Simulation summary

Calculations on Na2V3O6 (space group #8) with r²SCAN yield a D_calc of 3.96 g cm⁻³, a formation energy with respect to competing phases of 32 meV atom⁻¹ and an E_coh of 5.49 eV atom⁻¹.

With r²SCAN, we obtain for SrUTi2O6 (space group #31) a D_calc of 7.18 g cm⁻³, a formation energy with respect to competing phases of 34 meV atom⁻¹, an E_coh of 6.72 eV atom⁻¹ and an electronic density of states at the Fermi level N(EF) of 0.25 per eV per atom.